When hafnium trichloride (space group P$\bar{3}$1m) is calculated with DFT (LDA) (remark: doubtful: it includes the strain energy of another functional's geometry), the E$_{form}$ is -1.89 eV per atom. Experimentally, HfCl3 (phase not stated) has a formation enthalpy of -195 kcal/mol (298 K).

When Mg2Ga2O5 (space group P21/m) is calculated with RPBE+D3, the computed bandgap is 2.71 eV.

We ran DFT-PBEsol on titanium monosilicide (space group Cmmm) (biaxially strained by -1.5% in the (001) plane) and found that its volume per atom is 14.0 Å³/atom.

We ran DFT-PBE on GeNi$_{2}$Si (space group P2$_{1}$/m) (-1% [010] uniaxial strain) and found that its maximum first-shell bond length around silicon is 2.407 Å and its mean transverse strain ε$_{trans}$ is 0.390 %.